Ru3NiSi8 (Pm-3m, #221) by MACE-MPA-0 (machine-learned potential) (remark: without LO-TO splitting) → top zone-centre optical mode 350 cm⁻¹
LiCu3Sn2 (P-3m1) by PET-MAD-S 1.6 (machine-learned potential) (remark: without LO-TO splitting) → top zone-centre optical mode 316 cm⁻¹